In experiments on bulk Pd (Fm-3m), the band gap is 0 eV (a metal, no gap). The (311) surface plane of face-centered cubic Pd (thickness t = 10.5 Å) was studied in HSE06, where its calculated energy band gap equals 0.0 eV.
Within r²SCAN, the (10-10) surface plane of Ca3AuSn3Ge2 in No. 189 (thickness t = 19.6 Å) is found to have an E_vac − EF of 3.0 eV.
Within PBEsol, the (100) surface plane of NbWMo4 in No. 35 (thickness t = 9.5 Å) is found to have a surface energy γ of 3.6 J m-2.
Mn2FeB2 in P4/mbm was studied in PBEsol, where its length of lattice vector a equals 5.368 angstrom, its c-axis lattice parameter equals 2.931 angstrom, its crystallographic density Dx equals 7.365 g/cc, its mean nearest-neighbour (NN) spacing equals 2.019 angstrom and its average distance d_avg from Mn to the 6 nearest atoms equals 2.160 angstrom.
The (100) surface plane of ScSeS in No. 4 (thickness t = 14.7 Å) was studied in WC (remark: doubtful: it includes the strain energy of another functional's geometry), where its surface energy γ equals 0.7 J m-2.
A (010) thin film of CaMg5Sn6 (~14 Å thick ({110} of the parent tetragonal lattice), outermost Mg replaced by Zn) was studied in WC (remark: doubtful), where its density of states within about 0.2 eV of the Fermi energy equals 0.415 states/eV per atom.
The neutral O_i defect in LaCu2Zn10 in No. 2 (26-atom supercell, referenced to the pure elements) was studied in PBEsol, where its formation enthalpy equals -2.3 eV.
Ba2Sr3SnS6 in C2 was studied in PBEsol, where its calculated energy band gap equals 1.8 eV.
Ba4AuAg2 in No. 12 was studied in r²SCAN+SOC, where its density of states within about 0.2 eV of the Fermi energy equals 0.711 states/eV per atom.
The Si_P defect (next to 3 Al and 1 In) in InAl5P6 in No. 21 (substitution level 1/12) was studied in r²SCAN, where its length of lattice vector a equals 5.519 angstrom, its unit cell dimension b equals 16.90 angstrom, its c-axis lattice parameter equals 5.522 angstrom, its mean dopant-site bond length (CN = 4) equals 2.472 angstrom and its change in average atomic volume equals 0.986 %.
The neutral N_i defect in In6GaAlN8 in No. 6 (32-atom simulation cell) was studied in r²SCAN, where its calculated energy gap between occupied and unoccupied states equals 0.000 eV.
The (001) surface plane of Pd6CuGa5 in No. 10 (thickness t = 12.3 Å) was studied in HSE06 (remark: doubtful: it includes the strain energy of another functional's geometry), where its surface energy γ equals 1.0 J m-2.
The (010) surface of CoTiRhSe4 in Cm (5.2 Å film) was studied in HSE06, where its ionization potential equals 5.5 eV.
The (110) surface plane of MnNi3Ga in No. 15 (thickness t = 7.8 Å) was studied in HSE06, where its density of states within about 0.2 eV of the Fermi energy equals 0.300 states/eV per atom, its DOS spin polarization near EF equals -9.10 % and its maximum local spin moment equals 4.136 Bohr magnetons.
Co2Pt3NiCuAu in No. 2 was studied in PBEsol, where its average distance d_avg from Au to the 12 nearest atoms equals 2.732 angstrom.
The neutral W_S defect (site 5 of 6) in TaWS3Te in No. 1 (24-atom supercell, referenced to the pure elements) was studied in LDA (remark: doubtful: it includes the strain energy of another functional's geometry), where its formation enthalpy equals 4.7 eV.
The (110) surface plane of Ti5Ru3 in No. 123 (thickness t = 4.3 Å) was studied in HISS, where its E_vac − EF equals 4.2 eV.
The neutral V_Zn defect in CdZnSn2As4 in No. 82 (40-atom supercell, referenced to the pure elements) was studied in r²SCAN (remark: doubtful), where its formation enthalpy equals 2.4 eV.
Ta2MoAlN2 in No. 11 was studied in r²SCAN, where its density of states within about 0.4 eV of the Fermi energy equals 0.361 states/eV per atom.
The Sc_Sr defect in BaSr2S3 in No. 71 (substitution level 1/10) was studied in PBEsol, where its substitutional energy equals 1.3 eV.
The (11-20) surface of YLuO3 in R3c (8.5 Å film) was studied in PBEsol, where its ionization potential equals 5.6 eV.
Within AM05, the Ga_In defect (next to 3 As and 1 P) in In2Al4P3As3 in No. 156 (substitution level 1/8) is found to have a calculated maximum gap around the Fermi energy of 1.062 eV and a calculated energy gap between occupied and unoccupied states of 1.062 eV.
Within optB86b-vdW, the Ga_Pt defect (site 2 of 3) in Sr2Pt4NiGe3 in No. 115 (25% Ga-doped) is found to have a density of states within about 0.4 eV of the Fermi energy of 0.684 states/eV per atom.
The neutral V_N defect in Al8NP7 in No. 115 (64-atom simulation cell) was studied in DD-RSH-CAM, where its calculated maximum gap around the Fermi energy equals 1.416 eV and its maximum local spin moment equals 0.013 Bohr magnetons.